crystal & symmetry & functional & result \\
\hline
ScAlGe & Cmcm & DFT (PBEsol) & resistivity anisotropy ρ$_{max}$/ρ$_{min}$ 1.75; intrinsic (phonon-limited) resistivity along the easy transport direction at 300 K 16.81 μΩ·cm; square-wire resistivity ρ (w = 8 nm, T = 300 K) 32.5 μΩ·cm; electron momentum relaxation time at 300 K (Drude model) 15.0 fs; plasma frequency (PBEsol) 3.92 eV; resistivity due to phonon scattering at 77 K, calculated with Ziman's formula 2.55 μΩ·cm \\
Ti2Rh6B & Fm-3m & DFT (PBEsol) & resistivity anisotropy ρ$_{max}$/ρ$_{min}$ 1.00; intrinsic (phonon-limited) resistivity along the easy transport direction at 300 K 16.02 μΩ·cm; square-wire resistivity ρ (w = 8 nm, T = 300 K) 26.8 μΩ·cm; electron momentum relaxation time at 300 K (Drude model) 14.6 fs; plasma frequency (PBEsol) 4.58 eV; resistivity due to phonon scattering at 77 K, calculated with Ziman's formula 2.18 μΩ·cm \\
tetragonal Hf$_2$Ge & I4/mcm, No. 140 & DFT (PBEsol) & resistivity anisotropy ρ$_{max}$/ρ$_{min}$ 2.70; intrinsic (phonon-limited) resistivity along the easy transport direction at 300 K 12.78 μΩ·cm; square-wire resistivity ρ (w = 8 nm, T = 300 K) 18.9 μΩ·cm; electron momentum relaxation time at 300 K (Drude model) 15.3 fs; plasma frequency (PBEsol) 3.81 eV; resistivity due to phonon scattering at 77 K, calculated with Ziman's formula 3.81 μΩ·cm \\
Ti2AlSi3 & Amm2 & DFT (PBEsol) & resistivity anisotropy ρ$_{max}$/ρ$_{min}$ 2.56; intrinsic (phonon-limited) resistivity along the easy transport direction at 300 K 13.09 μΩ·cm; square-wire resistivity ρ (w = 8 nm, T = 300 K) 29.4 μΩ·cm \\
tetragonal MgHg$_2$ & I4/mmm, No. 139 & DFT (PBEsol) & resistivity anisotropy ρ$_{max}$/ρ$_{min}$ 1.56; intrinsic (phonon-limited) resistivity along the easy transport direction at 300 K 10.51 μΩ·cm; square-wire resistivity ρ (w = 8 nm, T = 300 K) 22.6 μΩ·cm; electron momentum relaxation time at 300 K (Drude model) 8.6 fs; plasma frequency (PBEsol) 6.90 eV; resistivity due to phonon scattering at 77 K, calculated with Ziman's formula 2.77 μΩ·cm \\
orthorhombic RuSb & Pnma, No. 62 & DFT (PBEsol) & resistivity anisotropy ρ$_{max}$/ρ$_{min}$ 3.45; intrinsic (phonon-limited) resistivity along the easy transport direction at 300 K 33.53 μΩ·cm; square-wire resistivity ρ (w = 8 nm, T = 300 K) 39.8 μΩ·cm; electron momentum relaxation time at 300 K (Drude model) 6.3 fs; plasma frequency (PBEsol) 3.66 eV; resistivity due to phonon scattering at 77 K, calculated with Ziman's formula 10.94 μΩ·cm \\
Pt5AlP & P4/mmm & DFT (PBEsol) & resistivity anisotropy ρ$_{max}$/ρ$_{min}$ 1.57; intrinsic (phonon-limited) resistivity along the easy transport direction at 300 K 14.90 μΩ·cm; square-wire resistivity ρ (w = 8 nm, T = 300 K) 46.8 μΩ·cm \\
hexagonal BaZnSi & P6$_3$/mmc, No. 194 & DFT (PBEsol) & resistivity anisotropy ρ$_{max}$/ρ$_{min}$ 2.78; intrinsic (phonon-limited) resistivity along the easy transport direction at 300 K 53.31 μΩ·cm; square-wire resistivity ρ (w = 8 nm, T = 300 K) 84.1 μΩ·cm; electron momentum relaxation time at 300 K (Drude model) 13.2 fs; plasma frequency (PBEsol) 2.34 eV; resistivity due to phonon scattering at 77 K, calculated with Ziman's formula 11.49 μΩ·cm \\
tetragonal Pd$_5$AgP & P4/mmm, No. 123 & DFT (PBEsol) & resistivity anisotropy ρ$_{max}$/ρ$_{min}$ 1.32; intrinsic (phonon-limited) resistivity along the easy transport direction at 300 K 8.64 μΩ·cm; square-wire resistivity ρ (w = 8 nm, T = 300 K) 22.1 μΩ·cm \\
tetragonal KRuP & P4/nmm, No. 129 & DFT (PBEsol) & resistivity anisotropy ρ$_{max}$/ρ$_{min}$ 2.95; intrinsic (phonon-limited) resistivity along the easy transport direction at 300 K 20.07 μΩ·cm; square-wire resistivity ρ (w = 8 nm, T = 300 K) 44.1 μΩ·cm; electron momentum relaxation time at 300 K (Drude model) 30.4 fs; plasma frequency (PBEsol) 2.50 eV; resistivity due to phonon scattering at 77 K, calculated with Ziman's formula 3.23 μΩ·cm \\
Hf$_2$CS MAX phase & - & DFT (PBEsol) & resistivity anisotropy ρ$_{max}$/ρ$_{min}$ 1.74; intrinsic (phonon-limited) resistivity along the easy transport direction at 300 K 10.43 μΩ·cm; square-wire resistivity ρ (w = 8 nm, T = 300 K) 35.1 μΩ·cm; electron momentum relaxation time at 300 K (Drude model) 33.4 fs; plasma frequency (PBEsol) 3.47 eV; resistivity due to phonon scattering at 77 K, calculated with Ziman's formula 1.37 μΩ·cm \\
hexagonal Li$_3$IrPd$_2$ & P-6m2, No. 187 & r2SCAN meta-GGA & resistivity anisotropy ρ$_{max}$/ρ$_{min}$ 36.62; Drude mean free time of electrons at 300 K from the r2SCAN functional 21.1 fs; r2SCAN resistivity of a square wire of width 8 nm at 300 K 8.7 μΩ·cm \\
SrRhAl4Si2 & P4/mmm & DFT (PBEsol) & resistivity anisotropy ρ$_{max}$/ρ$_{min}$ 1.74; intrinsic (phonon-limited) resistivity along the easy transport direction at 300 K 20.81 μΩ·cm; square-wire resistivity ρ (w = 8 nm, T = 300 K) 41.8 μΩ·cm \\
tetragonal ScNiAsH & P4/nmm, No. 129 & DFT (PBEsol) & resistivity anisotropy ρ$_{max}$/ρ$_{min}$ 1.46; intrinsic (phonon-limited) resistivity along the easy transport direction at 300 K 17.33 μΩ·cm; square-wire resistivity ρ (w = 8 nm, T = 300 K) 29.0 μΩ·cm \\
SrRuBH & P4/nmm & DFT (PBEsol) & resistivity anisotropy ρ$_{max}$/ρ$_{min}$ 14.76; intrinsic (phonon-limited) resistivity along the easy transport direction at 300 K 60.19 μΩ·cm; square-wire resistivity ρ (w = 8 nm, T = 300 K) 84.0 μΩ·cm; electron momentum relaxation time at 300 K (Drude model) 14.2 fs; plasma frequency (PBEsol) 1.99 eV; resistivity due to phonon scattering at 77 K, calculated with Ziman's formula 12.20 μΩ·cm \\